DFT results

DFT-PBEsol run on ordered W₀.₅Mo₀.₅O₂ (space group P-6m2), -2% (0001) biaxial strain finished: hole mass (harmonic mean over directions) = 0.506 m_e
DFT-PBE run on Sn₃SSeTe (space group I4mm) finished: hole mass (harmonic mean over directions) = 0.413 m_e